| Compound | Symmetry | Functional | Result |
|---|---|---|---|
| Ga₉Rh₂Y₃ | Immm | r²SCAN | E_form -0.75 eV/atom |
| NiSrZn₂ | Cmcm | r²SCAN | C44 16.7 GPa; C55 34.7 GPa; C66 20.8 GPa |